DFT results

According to rev-vdW-DF2, the band of the Al-O stretch of O bonded to two Al and C (mixed with the rock of CH3 bonded to C; skeletal bend at Al bonded to C and three O; one mode per cell) at the reacting site after the step O-SiMe3* + [AlMe2(OiPr)]2 → O-Al2Me3(OiPr)2* + SiMe4 (earlier: SiMe3(NMe2) binds at O-H and loses NMe2 as HNMe2) on α-cristobalite SiO₂(101) surface with 4.9 single silanol groups per nm² (cell area 1.6 nm²) (remark: such values missed their lab check in r2SCAN+rVV10; the product may have lower forms) has a harmonic normal-mode frequency of 462 cm⁻¹.